{"compound": "O12 Sn5 Ti1", "space_group": "P-42_1m", "method": "G0W0@r2SCAN", "complexity factor of the electrons by G0W0": 1, "electron mass by G0W0, in the lightest direction [mₑ]": 0.24, "electron mass by G0W0, in the heaviest direction [mₑ]": 5.71, "assured complexity factor of the electrons by G0W0": 1, "assured density-of-states mass of the electrons by G0W0 [mₑ]": 0.35}
{"compound": "Pt1 S2", "space_group": "P6_3mc", "method": "G0W0@r2SCAN", "complexity factor of the electrons by G0W0": 5.9, "electron mass by G0W0, in the lightest direction [mₑ]": 0.36, "electron mass by G0W0, in the heaviest direction [mₑ]": 0.49, "assured complexity factor of the electrons by G0W0": 5.9, "assured density-of-states mass of the electrons by G0W0 [mₑ]": 1.27}
{"compound": "Na1 Nb1 S2", "space_group": "P6_3/mmc", "method": "G0W0@r2SCAN", "complexity factor of the electrons by G0W0": 6.3, "electron mass by G0W0, in the lightest direction [mₑ]": 0.47, "electron mass by G0W0, in the heaviest direction [mₑ]": 0.85, "assured complexity factor of the electrons by G0W0": 6.3, "assured density-of-states mass of the electrons by G0W0 [mₑ]": 2.26}
{"compound": "Ge2TeSe", "space_group": "R-3m", "method": "G0W0@r2SCAN", "complexity factor of the electrons by G0W0": 2, "electron mass by G0W0, in the lightest direction [mₑ]": 0.12, "assured complexity factor of the electrons by G0W0": 1.5, "assured density-of-states mass of the electrons by G0W0 [mₑ]": 0.19}